Formula & Space group & Theory & Result \\
\hline
cesium uranium fluoride (Cs2UF6) & P-3m1, trigonal & r²SCAN+U & E_hull 43 meV/atom; ρ 5.42 g/cm3 \\
Rb3K5Cl8 & R-3m & r²SCAN+rVV10 & electric field gradient V_zz at Rb 0.85 ×10²¹ V/m²; η of the EFG at Rb 0.98; Rb quadrupolar coupling magnitude 2.74 MHz; max. NQR freq. (Rb) 1.57 MHz \\
platinum indium phosphide (Pt7InP2) & I4/mmm, tetragonal & r2SCAN & occupation n_3p per P atom 3.5; phosphorus 3p band centre (filled states only, Fermi level at zero) -6.68 eV \\
La4GeS3 & I4/mmm, tetragonal & r²SCAN+rVV10 & electric field gradient V_zz at Ge -2.28 ×10²¹ V/m²; η of the EFG at Ge 0.00; Ge quadrupolar coupling magnitude 10.8 MHz; max. NQR freq. (Ge) 1.80 MHz \\
intermetallic MgZrIrCu & F-43m, cubic & r2SCAN & CIE L* 70; CIELAB a* 6; color parameter b* -8; metric chroma C*_ab 10 \\
CuSnVS4 & Imma & r2SCAN & shear modulus G 42.0 GPa; elastic modulus (E) 108 GPa; Poisson coefficient 0.29; ρ 4.50 g/cm3; inverse volume compressibility 85.5 GPa; universal elastic anisotropy index 0.24 \\
lanthanum platinum arsenide (La2Pt8As) & Amm2, orthorhombic & r2SCAN & DOS at E_F with SOC 0.42 per eV per atom \\
intermetallic CaIrIn & Pnma, orthorhombic & r2SCAN & ε″ (interband, 3 eV) 11; ε″ (interband, 5 eV) 4.9 \\